{"compound": "BaCrNiAs2", "space_group": "I-4m2", "method": "DFT (r2SCAN)", "remark": "doubtful; without LO-TO splitting", "highest phonon wavenumber at q = 0 (without LO–TO splitting) [cm^-1]": 284}
{"compound": "MgCN2", "space_group": "P63/mmc", "system": "at 3 GPa", "method": "DFT (r2SCAN)", "remark": "without LO-TO splitting", "highest phonon wavenumber at q = 0 (without LO–TO splitting) [cm^-1]": 2339}